Calculated properties

We ran r2SCAN+U on Cs2Ni2As2O3(AsO4)2 in P3, no. 143 and found that its largest atomic magnetic moment is 1.72 Bohr magnetons, its magnetization is 0.00 T and its energy gain of the FM state over the most stable alternative spin configuration is -5 meV per magnetic atom.